Simulation summary

Ir1 K1 Se2 (space group No. 166) by DFT-LDA (remark: without LO-TO splitting) -> maximum zone-center phonon frequency (no LO-TO splitting) 226 cm-1